Formula	Space group	System	Method	Remark	Energy of formation [eV]
YI3	-	neutral I vacancy (2-fold site) in a sheet, 32-atom cell, I-rich	DFT-HSE06	doubtful: it includes the strain energy of another functional's geometry	2.9
Cd3Hg4ZnTe8	Pm	neutral Te-on-Hg antisite (site 2 of 4), 32-atom cell, from the pure elements	PET-OMAD-S (machine-learned potential)	-	1.5
Sc6PtP2Se3	P-1	neutral Pt antisite on the P site, 36-atom cell, from the pure elements	MACE-MPA-0 (machine-learned potential)	-	1.4
Hf5TaRu6 intermetallic	Immm	neutral Hf vacancy (site 3 of 3), 24-atom cell, from the pure elements	optB88-vdW	doubtful: it includes the strain energy of another functional's geometry	3.0